Calculated properties

| Compound | Space group | Case | Theory | Remark | Highest phonon wavenumber at q = 0 (without LO–TO splitting) [1/cm] |
|---|---|---|---|---|---|
| TiTaC₂ | P4/mmm | constrained to the VTaC₂ lattice | MACE-MPA-0 (machine-learned potential) | without LO-TO splitting | 635 |
| cubic perovskite YAlO3 | Pm-3m | - | DFT (PBEsol) | without LO-TO splitting | 806 |
| C3Si7 | Imm2 | - | SevenNet-0 (machine-learned potential) | without LO-TO splitting | 662 |
| SnGe | F4̄3m | pressure: 6 GPa | DFT (PBE) | without LO-TO splitting | 249 |
| GeSi₇ | Amm2 | - | PET-OMat-S (machine-learned potential) | without LO-TO splitting | 496 |
| GaBNP | P3m1 | - | PET-OMat-S (machine-learned potential) | without LO-TO splitting | 872 |
| BaAl2ZrO6 | R32 | - | rigid-ion Morse (force field) | without LO-TO splitting | 866 |
| Cs₂PbGeI₆ | Fm3̄m | - | PET-OMat-S+D3(BJ) (machine-learned potential) | without LO-TO splitting | 126 |
| half-Heusler LuNiBi | - | - | r2SCAN meta-GGA | without LO-TO splitting | 178 |
| SnGeO₄ | P2₁/c | - | DFT (PBE) | without LO-TO splitting | 657 |
| Ti₂CN | P4/mmm | +1.6% strain along [100], no Poisson relaxation | GFN1-xTB (tight binding) | without LO-TO splitting | 499 |
| BaCaHf₂O₆ | P4/mmm | - | SevenNet-l3i5 (machine-learned potential) | without LO-TO splitting | 797 |